DFT results

## Pd₂Pt₂Ru (space group R-3m, #166)
r²SCAN results
computed band gap: 0.00 eV

## Cs2Ru(NO)Cl5·2H2O (space group P21/c)
HSE results
computed band gap: 3.47 eV

## K₄O₁₇Pa₃Si₄ (space group C2/m, #12)
HSE results
computed band gap: 0.85 eV

## Cl₇CsIn₂Mg₂ (space group R32, #155)
HSE results
computed band gap: 4.00 eV

## Ca₅LaZn₆ (space group Cmmm, #65)
r²SCAN results
computed band gap: 0.00 eV

## Cl₆Na₂SbTl (space group R3, #146)
HSE results
computed band gap: 4.07 eV

## Ag₂HgS₄Si (space group Pmn2₁, #31)
HSE results
computed band gap: 1.66 eV

## Gd₂O₉W₂ (space group P2₁/c, #14)
HSE results
computed band gap: 4.74 eV

## Y2AgSe (space group Cmcm)
r²SCAN results
computed band gap: 0.00 eV

## BaCu₂Se₃ (space group P2₁/m, #11)
HSE results
computed band gap: 0.00 eV

## AgAu₄Pt₂ (space group P1, #1)
r²SCAN results
computed band gap: 0.00 eV

## CrCs₂NiS₄ (space group Fddd, #70)
HSE results
computed band gap: 0.91 eV

## Ta3NbV4O20 (space group Pm)
HSE results
computed band gap: 3.47 eV

## C₁₅H₁₇N₅S₂ (space group P-1, #2)
HSE results
computed band gap: 2.93 eV

## BaO₇Ti₂Zn₂ (space group Imm2, #44)
HSE results
computed band gap: 4.05 eV

## C₅H₅ClN₂ (space group P2₁/c, #14)
HSE results
computed band gap: 3.88 eV

## BiK₃O₆Sr₂ (space group C2/m, #12)
HSE results
computed band gap: 3.10 eV

## I₂NaTl (space group R-3m, #166)
HSE results
computed band gap: 3.29 eV

## AsPd₁₄Sb (space group Amm2, #38)
r²SCAN results
computed band gap: 0.00 eV

## CoF₈Fe₂ (space group I-42m, #121)
HSE results
computed band gap: 3.35 eV

## HgIn4Te3 (space group P2/c)
HSE results
computed band gap: 0.00 eV

## CsIrO₈P₂ (space group R-3, #148)
HSE results
computed band gap: 1.04 eV

## K3Ba2RuO6 (space group C2/m)
HSE results
computed band gap: 2.95 eV

## CsMgSe₃Y (space group Cmcm, #63)
HSE results
computed band gap: 3.31 eV

## BCIrTh (space group P4/nmm, #129)
r²SCAN results
computed band gap: 0.00 eV

## C₂F₃LiN₄Pr₂ (space group C2/c, #15)
HSE results
remark: 4f levels left out
computed band gap: 4.96 eV

## Au₂Cu₄Zn (space group I4/mmm, #139)
r²SCAN results
computed band gap: 0.00 eV

## CH₃EuO₇S (space group P4₃, #78)
HSE results
computed band gap: 2.83 eV

## AgPd₃S₄ (space group P4₂/m, #84)
HSE results
computed band gap: 0.00 eV

## Ag₂Br₇Rb₃ (space group I4/mmm, #139)
HSE results
computed band gap: 0.00 eV

## PdGa6Ge2 (space group P-62m)
r²SCAN results
computed band gap: 0.00 eV

## SSiY₂ (space group I4₁/amd, #141)
r²SCAN results
computed band gap: 0.00 eV